Crystal & Symmetry & Case & Functional & Remark & Result \\
\hline
Sc$_{5}$RhIn$_{4}$(101) surface & P4/mmm & film thickness 12.5 Å & DFT-HSE06 & doubtful: it includes the strain energy of another functional's geometry & surface energy 1.4 J/m2 \\
La3CeCo2Ni2N2 & Fmmm & - & SevenNet-l3i5 (machine-learned potential) & - & Θ$_{D}$ (elastic) 247.0 K \\
MnCo$_{3}$PtNi$_{3}$ & Pmm2 & - & DFT-PBEsol & - & length of lattice vector a 3.522 angstrom; b 3.570 angstrom; unit cell dimension c 7.153 angstrom \\
ordered PtGe$_{0.5}$Si$_{0.5}$ & Pmc2$_{1}$ & neutral vacant Pt site (site 2 of 4), 32-atom host supercell & optPBE-vdW & - & mean density of states in a window of roughly ±0.4 eV centred on E$_{F}$ 0.275 states/eV per atom \\
IrRh$_{2}$Al$_{3}$ & P4/mmm & - & DFT-r2SCAN & - & mean density of states in a window of roughly ±0.2 eV centred on E$_{F}$ 0.252 states/eV per atom \\
AlBAs$_{2}$(100) surface & P-4m2 & film thickness 9.1 Å & DFT-r2SCAN & - & ionisation energy 4.8 eV \\
PtAl4Si & P4/mmm & neutral Pt-on-Al antisite, 24-atom cell, from the pure elements & DFT (LDA) & doubtful: it includes the strain energy of another functional's geometry & defect formation enthalpy ΔH$_{f}$ -0.6 eV \\
ordered Sn$_{0.25}$Si$_{0.75}$ & P1 & neutral vacant Sn site (site 2 of 2), 32-atom cell, Sn-rich growth conditions & SCAN+rVV10 & doubtful: it includes the strain energy of another functional's geometry & defect formation enthalpy ΔH$_{f}$ 3.6 eV \\